First-principles data

## ScHf<sub>3</sub>Ta<sub>2</sub> [P-62m, hexagonal]
rev-vdW-DF2 results
energy of formation: 0.15 eV per atom

## TiNb<sub>3</sub>B<sub>4</sub> [Pmm2, orthorhombic]
r²SCAN+SOC results
energy of formation: -0.88 eV per atom

## ZnCdC2N4 [R-3m], 1 + 1 superlattice
DFT-LDA results
remark: doubtful
hole mass (harmonic mean over directions): 0.709 m_e

## RbBaSrO<sub>6</sub>I [R3, rhombohedral]
MACE-MPA-0 (machine-learned potential) results
shear modulus (Hill average): 19.69 GPa
Young's modulus (Hill average): 51.61 GPa
elastic constant C11: 69.16 GPa
elastic constant C12: 18.97 GPa
elastic constant C13: 37.87 GPa
elastic constant C33: 97.56 GPa